Computed values

According to r2SCAN ΔSCF, an In atom (with a share of the trapped electrons; neighbours O at 2.21, 2.25, 2.30, 2.31 and 2.32 Å; nearest metal Ga at 2.75 Å; 1.69 Å from the defect) at an O vacancy with one H 2.3 Å away (charge -1; as H on metal; the missing O was bonded to 1 In, 2 Ga and 1 Zn; the metals nearest to the vacant site are Ga at 1.6 Å, In at 1.7 Å, Ga at 2.5 Å, Zn at 2.6 Å and In at 3.7 Å) in amorphous In-Ga-Zn-O (In:Ga:Zn = 1:2:1) (remark: not checked against measurements; a learned potential made the glass; metals trap two of the electrons, and in HSE06 such forms are almost never as stable as charge +1; without the cell's charged background, about 0.2 eV higher per unit of positive charge) has an indium 3d core-level binding energy minus its mean value in the film without defects of -0.41 eV.

At the LAK ΔSCF on r2SCAN geometries level, an In atom (neighbours O at 2.04, 2.08, 2.09 and 2.16 Å; nearest metal Zn at 3.06 Å; 2.76 Å from the defect) at interstitial H (charge +1; as a hydroxyl; nearest metals In at 2.6 Å, In at 2.6 Å, In at 2.8 Å, Zn at 2.9 Å and Zn at 3.1 Å) in amorphous oxide of In and Zn in the atomic ratio 1:1 (remark: not checked against measurements; a learned potential made the glass; without the cell's charged background, about 0.2 eV higher per unit of positive charge) shows an indium 3d core-level binding energy minus its mean value in the film without defects of 0.47 eV.

At the r2SCAN ΔSCF level, a random atom in amorphous In-Ga-Zn-O (In:Ga:Zn = 4:1:1) (defect-free) (remark: not checked against measurements; a learned potential made the glass) shows a site-averaged In 3d CLS (14 sites, site BE minus mean In BE in the defect-free film) of 0.06 eV, a minimum ΔEB(In 3d) over 14 sites, referenced to the mean for In in the defect-free film of -0.49 eV, an In 3d core-level binding energy shift relative to the In average in the defect-free film (maximum over 14 sites) of 0.61 eV, a site-to-site variation (1σ) in the In 3d core-level shift across 14 sites of 0.27 eV, a ΔEB(In 3d) relative to the In average in the defect-free film (mean of the 5 sites coordinated to 5 O) of 0.12 eV and a ΔEB(In 3d) relative to the In average in the defect-free film (mean of the 7 sites coordinated to 6 O) of -0.01 eV.

According to HSE06 ΔSCF on r2SCAN geometries, an In atom (with a share of the trapped electrons; neighbours O at 2.11, 2.17, 2.20 and 2.20 Å; nearest metal Zn at 3.02 Å; 2.08 Å from the defect) at an O vacancy (charge 0; the missing O was bonded to 2 In and 2 Zn; nearest metals Zn at 1.7 Å, In at 2.1 Å, In at 2.1 Å, Zn at 2.7 Å and Zn at 3.3 Å) in amorphous oxide of In and Zn in the atomic ratio 1:2 (remark: not checked against measurements; a learned potential made the glass; it may ionize in a larger cell) has an indium 3d core-level binding energy minus its mean value in the film without defects of -0.35 eV.

At the HSE06 ΔSCF on r2SCAN geometries level, an In atom (neighbours O at 2.06, 2.06, 2.07 and 2.17 Å; nearest metal Ga at 3.15 Å; 2.32 Å from the defect) at an O vacancy (charge +2; the missing O was bonded to 2 In and 1 Ga; nearest metals Ga at 2.0 Å, In at 2.3 Å, In at 2.6 Å, Ga at 2.9 Å and Ga at 3.7 Å) in amorphous In-Ga oxide (In:Ga = 2:1) (remark: not checked against measurements; a learned potential made the glass; without the cell's charged background, about 0.2 eV higher per unit of positive charge) shows an indium 3d core-level binding energy minus its mean value in the film without defects of 0.72 eV.

According to HSE06 ΔSCF on r2SCAN geometries, an In atom (neighbours O at 2.06, 2.06, 2.10, 2.13 and 2.33 Å; nearest metal Ga at 3.00 Å) in amorphous In-Ga-Zn-O (In:Ga:Zn = 3:1:1) (defect-free, quenched sample 5) (remark: not checked against measurements; a learned potential made the glass) has an indium 3d core-level binding energy minus its mean value in the film without defects of -0.06 eV.

At the LAK ΔSCF on r2SCAN geometries level, an In atom (neighbours O at 2.08, 2.13, 2.18 and 2.29 Å; H at 1.81 Å; nearest metal In at 3.09 Å; 1.81 Å from the defect) at an O vacancy holding one H (charge +1; as H on metal; the missing O was bonded to 3 In and 1 Zn; nearest metals In at 2.0 Å, In at 2.3 Å, Zn at 2.6 Å, In at 2.7 Å and In at 3.6 Å) in amorphous oxide of In and Zn in the atomic ratio 1:3 (remark: not checked against measurements; a learned potential made the glass; without the cell's charged background, about 0.2 eV higher per unit of positive charge) shows an indium 3d core-level binding energy minus its mean value in the film without defects of 0.18 eV.

At the r2SCAN ΔSCF level, an In atom (with a share of the trapped electrons; neighbours O at 2.15, 2.31 and 2.47 Å; nearest metal In at 2.91 Å; 2.2 Å from the defect) at an O vacancy holding one H (charge -1; as H on metal; the missing O was bonded to 4 In; nearest metals In at 2.0 Å, In at 2.2 Å, In at 2.3 Å, In at 2.4 Å and Zn at 3.3 Å) in amorphous In-Zn oxide (In:Zn = 5:1) (remark: not checked against measurements; a learned potential made the glass; it may ionize in a larger cell; metals trap two of the electrons, and in HSE06 such forms are almost never as stable as charge +1; without the cell's charged background, about 0.2 eV higher per unit of positive charge) shows an indium 3d core-level binding energy minus its mean value in the film without defects of -0.29 eV.